Computed values

## metal-ferroelectric-metal stack of (001)-oriented P4mm PbTiO₃ and Al(001) electrodes at zero bias, 17 cation planes thick, ending in PbO, fcc Al strained to fit the film, abrupt single-domain model, planes counted from the interface that the polarization points away from
r²SCAN+rVV10 results
remark: not checked against measurements
mean Bader charge per cation in cation plane 7: 1.43 e
mean Bader charge per cation in cation plane 8: 2.29 e
mean Bader charge per cation in cation plane 9: 1.43 e
mean Bader charge per cation in cation plane 10: 2.29 e
mean Bader charge per cation in cation plane 11: 1.43 e
mean Bader charge per cation in cation plane 12: 2.29 e

## the aqueous cleavage of the Si-N bond of Si(OH)2-NH in the ring Si(OH)2NH(SiH2NH)3 (a cluster model of silicon nitride) by water (helped by H3PO4), 3 further explicit waters, etchant at 1 mol/L, associative path
LC-ωPBE-D3(BJ)/SMD//B3LYP-D4 results
remark: this method missed its lab check
ΔGPC relative to isolated reactants (T = 25 °C): -18.1 kJ mol⁻¹

## the gas-phase reaction SiH3Cl + H2O → SiH3(OH) + HCl
transition-state theory on ωB97M-V//PBE0-D3(BJ) results
remark: not checked against measurements; the barrier from the reactants' complex may be much higher
decadic logarithm of the rate per molecule (s⁻¹) at T = 200 °C with 100 Pa of the co-reactant: -6.1
decadic logarithm of the rate per molecule (s⁻¹) at T = 300 °C with 100 Pa of the co-reactant: -4.5
decadic logarithm of the rate per molecule (s⁻¹) at T = 400 °C with 100 Pa of the co-reactant: -3.3

## Ti-adatom defect on free-standing monolayer SnS in the puckered phase
HSE06 hybrid DFT results
remark: the same atoms are lower as another defect; depends on the cell's size; not checked against measurements
E_form of the neutral defect relative to bulk hcp Ti: 1.55 eV

## bare NiAl(110), C atom (bonded to H and 2 C; one of 3 alike) of intact adsorbed pyridine, coverage 1.08 per nm²
PBEsol ΔSCF on r²SCAN+rVV10 geometries results
remark: not checked against measurements; a charge-transfer final state, so the main line may lie higher
core-level C 1s binding-energy shift (relative to C bonded to H and 2 C in gaseous pyridine, 1.39 and 1.39 Å from its heavy neighbours, after adding the adsorbate-free surface's work function): -0.90 eV

## clean NiSi(010) (Pnma setting, b the shortest axis), reaction HfCl4 → HfCl3* + Cl* at a full inhibitor layer of (dimethylamino)trimethylsilane (bound by SiMe3(NMe2) → SiC5H14N* + ½ H2; 0.9 per nm²), at a gas pressure of 10 Pa, in a 1.13 nm² simulation cell
transition-state theory on rev-vdW-DF2//r²SCAN+rVV10 results
remark: not checked against measurements; the product can fall back, so it assumes a further step that takes 1 s; the slab has a lower form; with estimated vibrations
log10(r_net / s⁻¹) per site at 150 °C, competing reactions neglected: -0.8
log10(r_net / s⁻¹) per site at 250 °C, competing reactions neglected: -1.6
log10(r_net / s⁻¹) per site at 350 °C, competing reactions neglected: -3.4

## amorphous Ga₂O₃, Ga atom (bonded to 4 O; 2.42 Å from the defect) at interstitial H (charge -1; as a hydroxyl; nearest metals Ga at 2.4 Å, Ga at 2.7 Å, Ga at 2.8 Å, Ga at 2.9 Å and Ga at 3.1 Å)
r2SCAN meta-GGA results
remark: such values missed their lab check; a learned potential made the glass; metals trap two of the electrons, and in HSE06 such forms are almost never as stable as charge +1
C_Q (e²qQ/h) of ⁷¹Ga: -27.0 MHz
asymmetry ηQ of the quadrupole coupling tensor: 0.87

## F at the Rh(111)/bcc Ta(110) coincidence interface, interfacial solute density of one atom per 0.75 nm², 6:5 surface cells in coincidence at 19.5°, tantalum layer strained by -0.4% and -2.4%
GGA-PBEsol results
remark: not checked against measurements; an idealized interface, with no sites tried inside the Ta
impurity segregation energy from substitutional solution in bulk rhodium, energetically most favourable site (negative if bound): -2.53 eV

## free-standing (101) slab of tetragonal (P42/nmc) Hf₀.₅Zr₀.₅O₂ with 6 cation layers, indexed on a 3.6 × 3.6 × 5.2 Å cell, Hf and Zr in alternate planes, bare, doped with 2 N for O and 1 O vacancy per 45 Å² cell, dopants in the second cation layer
one-shot HSE06 on r²SCAN+rVV10 orbitals and geometries results
remark: not checked against measurements; the doped film is only metastable; the k-mesh can miss a band edge
ionization energy of the surface near the dopants: 6.57 eV
ionization energy (IE) on the side opposite the dopants: 7.61 eV
electron affinity χ on the dopant side: 1.63 eV
electron affinity of the far surface: 2.67 eV
calculated electronic band gap (counting any surface states): 4.9 eV

## clean (0001) surface of ruthenium, reaction Ru(EtCp)(NC4H4) → Ru(EtCp)* + NC4H4* (Ru(EtCp)(NC4H4) = (ethylcyclopentadienyl)(pyrrolyl)ruthenium) at a full inhibitor layer of butanethiol (bound by BuSH → C4H9S* + ½ H2; 5.7 per nm²), less one molecule per cell,, 1.57 nm² periodic slab model
r²SCAN+rVV10 results
remark: not checked against measurements; the inhibitors move aside, over an unknown barrier
reaction energy from the separated reactants to the adsorbed products: 0.47 eV

## orthorhombic Pca2₁ HfO₂ with Zr on 50% of cation sites, the dopants ordered in consecutive neighbouring cation planes perpendicular to the polar phase's b axis, no applied stress, Hf₁₆Zr₁₆O₆₄ supercell, polarization reversed uniformly by way of the tetragonal phase
r2SCAN meta-GGA results
remark: the same calculation in r2SCAN+rVV10 missed its lab check; real films switch at far lower fields
intrinsic coercive field from the maximum slope of the switching path, forward: 14.4 MV/cm
Ec,int from the path's maximum slope, backward direction: 14.4 MV/cm

## gas-phase reaction Ta(NtBu)(NMe2)3 → Ta(NtBu)(NMe2)2 + NMe2
ωB97M-V//PBE0-D3(BJ) results
remark: not checked against measurements
bond dissociation enthalpy at 298 K: 381.2 kJ mol⁻¹
Gibbs free energy change of the reaction at 298 K and 1 bar: 317 kJ mol⁻¹
Gibbs free energy change of the reaction at 500 K and 1 bar: 274 kJ mol⁻¹
Gibbs free energy change of the reaction at 700 K and 1 bar: 231 kJ mol⁻¹

## hydrogenated amorphous silicon carbonitride (SiCN:H) with 39% H (modelled as Si36N22C28H54), reaction Si-H + HCl → Si-Cl + H2 of one molecule with one Si-H bond, at one 1.49 Å bond picked for a low transition state, with the attacked Si bonded to 1 H, 1 N and 2 C, and the leaving H to 1 Si
PBE0-D3(BJ) on r²SCAN+rVV10 geometries results
remark: barely checked against measurements; the glass is a bond-switching model; probably about 0.2 eV too low, to judge by coupled cluster on molecules
TS energy (relative to the isolated molecule and bare glass): 0.78 eV
Ea (from the molecule's lowest state next to the bond): 1.17 eV

## O-doped wurtzite Ga₀.₇₅Sc₀.₂₅N with O on 12.5% of anion sites and charge-compensating vacancies on 4.17% of cation sites, no applied stress, one quasirandom Ga₃₄Sc₁₂N₄₂O₆ supercell, single-domain homogeneous reversal by way of the h-BN-type structure
r2SCAN meta-GGA results
remark: the same calculation in r2SCAN+rVV10 missed its lab check; real films switch at far lower fields
intrinsic coercive field from the maximum slope of the switching path, forward: 27.2 MV/cm
Ec,int from the path's maximum slope, backward direction: 26.7 MV/cm

## ZrO₂ etching in water (cluster Zr(OH)₃-OZr(OH)₃, Zr-O bond broken by 2 HF), via initial addition of the incoming ligand to the metal, 1 M etchant as a preformed complex, 3 added explicit waters
ωB97M-V/SMD//B3LYP-D4 results
remark: this method missed its lab check; includes the metal's uptake of water; the metal may hold too few waters; forms with a further bridge, which can be much lower, were left out
electronic energy of the third intermediate relative to the separated reactants (with the bond whole and a new group other than water on the metal): -223.6 kJ/mol
Eel(TS4, Zr–O cleavage) − Eel(separated reactants): -213.7 kJ mol⁻¹
ΔE_elec of the product complex vs. separated reactants: -220.4 kJ mol⁻¹

## tantalum (Im3̄m), uniaxial strain ⊥ (100), zero transverse strain
r2SCAN meta-GGA results
volume change at 18% tensile strain: 18.0 %